Computed values

Task: estimate the r2SCAN+rVV10 result for an Au monomer at a close-packed step on Pt(100) (remark: this method missed its lab check on barriers; the program warned about an electronic state).
Answer: hopping barrier on the upper terrace 0.646 eV, hopping barrier along the step's foot 0.423 eV, barrier for descending the step by a hop, from its upper edge 0.669 eV, Ehrlich-Schwoebel barrier by a hop (descent saddle less terrace saddle) 0.006 eV, barrier for descending the step by exchange, from its upper edge 1.226 eV and Ehrlich-Schwoebel barrier by exchange (descent saddle less terrace saddle) 0.563 eV

Q: What does r2SCAN+rVV10 give for a single Nb adatom at an A step (with a square microfacet) of Al(111) (remark: this method missed its lab check on barriers; the adatom is metastable, as it's lower once it enters or rearranges the surface; functionals disagree on its spin)?
A: The hopping barrier on the upper terrace is 0.132 eV, the hopping barrier along the step's foot is 0.464 eV, the barrier for descending the step by a hop, from its upper edge is 1.026 eV, the Ehrlich-Schwoebel barrier by a hop (descent saddle less terrace saddle) is 0.867 eV, the barrier for descending the step by exchange, from its upper edge is 0.015 eV and the Ehrlich-Schwoebel barrier by exchange (descent saddle less terrace saddle) is -0.145 eV.

Q: What does r2SCAN+rVV10 give for a single In adatom at a B step (with a triangular microfacet) of Pd(111) (remark: this method missed its lab check on barriers; the slab's magnetism may be an artefact)?
A: The hopping barrier on the upper terrace is 0.105 eV, the hopping barrier along the step's foot is 0.372 eV, the barrier for descending the step by a hop, from its upper edge is 0.429 eV, the Ehrlich-Schwoebel barrier by a hop (descent saddle less terrace saddle) is 0.392 eV, the barrier for descending the step by exchange, from its upper edge is 0.319 eV and the Ehrlich-Schwoebel barrier by exchange (descent saddle less terrace saddle) is 0.282 eV.

Task: estimate the RPBE result for a Mg monomer at a close-packed step on Nb(110) (remark: the same calculation in r2SCAN+rVV10 missed its lab check on barriers; the slab's magnetism may be an artefact).
Answer: hopping barrier on the upper terrace 0.078 eV, hopping barrier along the step's foot 0.134 eV, barrier for descending the step by a hop, from its upper edge 0.456 eV, Ehrlich-Schwoebel barrier by a hop (descent saddle less terrace saddle) 0.426 eV, barrier for descending the step by exchange, from its upper edge 0.976 eV and Ehrlich-Schwoebel barrier by exchange (descent saddle less terrace saddle) 0.947 eV

Task: estimate the r2SCAN+rVV10 result for a single Co adatom at a B step (with a triangular microfacet) of Ni(111) (remark: this method missed its lab check on barriers; the adatom is metastable, as it's lower once it enters or rearranges the surface).
Answer: hopping barrier on the upper terrace 0.078 eV, barrier for descending the step by a hop, from its upper edge 0.743 eV, Ehrlich-Schwoebel barrier by a hop (descent saddle less terrace saddle) 0.663 eV, barrier for descending the step by exchange, from its upper edge 0.315 eV and Ehrlich-Schwoebel barrier by exchange (descent saddle less terrace saddle) 0.236 eV

Q: What does RPBE give for a single Ta adatom at an A step (with a square microfacet) of Os(0001) (remark: the same calculation in r2SCAN+rVV10 missed its lab check on barriers)?
A: The hopping barrier on the upper terrace is 0.573 eV, the hopping barrier along the step's foot is 1.143 eV, the barrier for descending the step by a hop, from its upper edge is 1.147 eV, the Ehrlich-Schwoebel barrier by a hop (descent saddle less terrace saddle) is 0.704 eV, the barrier for descending the step by exchange, from its upper edge is 0.853 eV and the Ehrlich-Schwoebel barrier by exchange (descent saddle less terrace saddle) is 0.410 eV.

Task: estimate the PBEsol result for a single Ir adatom at an Co-substituted B-type step of Ir(111), with every second edge atom replaced by Co (remark: the same calculation in r2SCAN+rVV10 missed its lab check on barriers; the adatom is metastable, as it's lower once it enters or rearranges the surface; the added element's arrangement is assumed).
Answer: hopping barrier on the upper terrace 0.407 eV, hopping barrier along the step's foot 0.797 eV, barrier for descending the step by a hop, from its upper edge 0.640 eV, Ehrlich-Schwoebel barrier by a hop (descent saddle less terrace saddle) 0.014 eV, barrier for descending the step by exchange, from its upper edge 0.259 eV and Ehrlich-Schwoebel barrier by exchange (descent saddle less terrace saddle) -0.368 eV

Task: estimate the PBEsol result for an isolated Zr atom adsorbed at the B-type ledge of Zn(0001) (triangular microfacet geometry) (remark: the same calculation in r2SCAN+rVV10 missed its lab check on barriers; probably depends on the cell's size).
Answer: hopping barrier on the upper terrace 0.920 eV

Task: estimate the r2SCAN+rVV10 result for a single Mn adatom at a B step (with a triangular microfacet) of Mg(0001) (remark: this method missed its lab check on barriers).
Answer: hopping barrier on the upper terrace 0.019 eV, hopping barrier along the step's foot 0.171 eV, barrier for descending the step by a hop, from its upper edge 0.257 eV, Ehrlich-Schwoebel barrier by a hop (descent saddle less terrace saddle) 0.238 eV, barrier for descending the step by exchange, from its upper edge 0.014 eV and Ehrlich-Schwoebel barrier by exchange (descent saddle less terrace saddle) -0.006 eV

Task: estimate the RPBE result for a single Al adatom at a close-packed step of Rh(100) (remark: the same calculation in r2SCAN+rVV10 missed its lab check on barriers).
Answer: hopping barrier on the upper terrace 0.930 eV, hopping barrier along the step's foot 0.627 eV, barrier for descending the step by a hop, from its upper edge 1.167 eV, Ehrlich-Schwoebel barrier by a hop (descent saddle less terrace saddle) 0.334 eV, barrier for descending the step by exchange, from its upper edge 0.911 eV and Ehrlich-Schwoebel barrier by exchange (descent saddle less terrace saddle) 0.077 eV

Task: estimate the r2SCAN+rVV10 result for a single Pd adatom at a B step (with a triangular microfacet) of Ag(111) (remark: this method missed its lab check on barriers).
Answer: hopping barrier on the upper terrace 0.042 eV, hopping barrier along the step's foot 0.419 eV, barrier for descending the step by a hop, from its upper edge 0.712 eV, Ehrlich-Schwoebel barrier by a hop (descent saddle less terrace saddle) 0.660 eV, barrier for descending the step by exchange, from its upper edge 0.040 eV and Ehrlich-Schwoebel barrier by exchange (descent saddle less terrace saddle) -0.011 eV

Q: What does r2SCAN+rVV10 give for a single Mg adatom at an A step (with a square microfacet) of Au(111) (remark: this method missed its lab check on barriers; the adatom is metastable, as it's lower once it enters or rearranges the surface)?
A: The hopping barrier on the upper terrace is 0.069 eV, the hopping barrier along the step's foot is 0.425 eV, the barrier for descending the step by a hop, from its upper edge is 0.303 eV, the Ehrlich-Schwoebel barrier by a hop (descent saddle less terrace saddle) is 0.260 eV, the barrier for descending the step by exchange, from its upper edge is 0.044 eV and the Ehrlich-Schwoebel barrier by exchange (descent saddle less terrace saddle) is 0.001 eV.

Q: What does r2SCAN+rVV10 give for a Pd monomer at a close-packed step on V(110) (remark: this method missed its lab check on barriers)?
A: The hopping barrier on the upper terrace is 0.373 eV, the hopping barrier along the step's foot is 0.372 eV, the barrier for descending the step by a hop, from its upper edge is 1.381 eV, the Ehrlich-Schwoebel barrier by a hop (descent saddle less terrace saddle) is 1.199 eV, the barrier for descending the step by exchange, from its upper edge is 0.241 eV and the Ehrlich-Schwoebel barrier by exchange (descent saddle less terrace saddle) is 0.059 eV.